Simulation summary

single Cu adatom on W(110) with Pb in a quarter of its top layer | r2SCAN+rVV10 (remark: the added element's arrangement is assumed) | shortest distance to an W atom at the transition state of the lowest-barrier hop 2.38 Å | adatom z coordinate at the saddle point of the easiest hop, with the clean surface's topmost atom at z = 0 1.51 Å | Bader charge at the transition state for the most favourable hop -0.12 e | unsigned Hirshfeld spin moment of the adatom in the transition state for the easiest hop 0.00 μ_B